4H-carborundum, silicon vacancy next to silicon-site vanadium, 4H polytype, charge -2, spin 1/2, on the hexagonal site of Si and the quasi-cubic site of Si, about C1 symmetry, nucleus: C with 4 Si at 1.87 to 1.91 Å, 2.93 Å from the atom with the most spin by DD-PBE0 on HSE06 geometries (remark: the ground state is unsure) => isotropic HFCC for ¹³C 11.8 MHz, dipolar ¹³C hyperfine coupling constant T (A∥ = a_iso + 2T) 3.01 MHz, Voronoi spin population of the atom 0.028 electrons